Computed values

With GGA-PBEsol, we obtain for B diffusion along the Σ3 (111)[1-10] symmetric tilt grain boundary in fcc Rh (remark: the same calculation in r2SCAN missed its lab check) an energy of substitutional B above the most favourable B configuration there of 1.26 eV and a ΔE(B_i) relative to the most stable B state there of 0.00 eV. With RPBE, we obtain for B diffusion along the coincidence-site-lattice interface between Cu(111) and Ta-terminated WC-structured TaN(0001) (matched at 4:3 surface cells, rotated by 30°, TaN strained by -0.6% and -0.6%) (remark: the same calculation in r2SCAN missed its lab check; an idealized interface) an energy of substitutional B above the most favourable B configuration there of 0.38 eV and a ΔE(B_i) relative to the most stable B state there of 0.00 eV. Calculations on B grain-boundary diffusion in bcc Mo, Σ9 (221)/[1-10] symmetric tilt boundary with GGA-PBEsol (remark: the same calculation in r2SCAN missed its lab check) yield an energy of substitutional B above the most favourable B configuration there of 0.31 eV and a ΔE(B_i) relative to the most stable B state there of 0.00 eV. Calculations on B diffusion along the coincidence interface of Rh(111) with bcc Ta(110) (matched at 6:5 surface cells, rotated by 19.5°, Ta strained by -0.4% and -2.4%) with GGA-PBEsol (remark: the same calculation in r2SCAN missed its lab check; an idealized interface) yield an energy of substitutional B above the most favourable B configuration there of 0.79 eV and a ΔE(B_i) relative to the most stable B state there of 0.00 eV.